First-principles data

Formula & System & Theory & Result \\
\hline
wurtzite AlN & Zr substitutional on Al ($\mathrm{Zr_{Al}}$), charge 0, spin 1/2, about Cs symmetry, nucleus: Al with 4 N at 1.87 to 1.91 Å, 3.3 Å from the atom with the most spin & HSE06 & ²⁷Al quadrupolar coupling constant -3.06 MHz; η 0.78; spin density integrated over the atom's Voronoi cell 0.013 electrons; atomic s spin population ρ$_s$ (PAW sphere) 0.002 electrons; N$_p$↑ − N$_p$↓ in the atom's PAW sphere 0.003 electrons; atomic d spin population ρ$_d$ (PAW sphere) 0.002 electrons \\
corundum (Al$_2$O$_3$) & N substitutional on O complexed with a Mg substitutional on Al ($\mathrm{N_{O}}$–$\mathrm{Mg_{Al}}$), charge 0, spin 1, about C1 symmetry, nucleus: Al with 5 O at 1.83 to 1.96 Å and 1 N at 1.93 Å, 1.93 Å from the atom with the most spin & DD-PBE0 on HSE06 geometries & ²⁷Al quadrupolar coupling constant -3.20 MHz; spin density integrated over the atom's Voronoi cell 0.003 electrons \\